GW (G0W0 from HSE06) predicts that MgIn2Se2Te2 (space group C2) (biaxial ε_∥ = -3.6%, (001) plane) has a calculated minimum vertical band gap of 2.150 eV.